Simulation summary

compound  symmetry  functional  formation energy from the elements [eV atom⁻¹]
palladium chromium oxide PdCrO$_4$  Pmn2$_1$  DFT (r2SCAN)  -1.30
Hf3Cd4B4  R-3m  DFT (r2SCAN)  -0.61
zinc beryllium selenide Zn$_3$BeSe$_4$  P-43m  DFT (r2SCAN)  -0.86
ordered TaIrGe$_{0.5}$Si$_{0.5}$  P-4m2  DFT (r2SCAN)  -0.77
Na$_2$(NH$_3$)$_2$Te  C2/m  vdW-DF3-opt2  -0.48
vanadium tungsten oxide V$_6$WO$_{14}$  P4$_2$/mnm  DFT (r2SCAN)  -2.61
Ca2Y2Mn2O9  P321  hybrid DFT (HSE06)  -2.72
InSn4Sb  P3m1  DFT (PBEsol)  0.01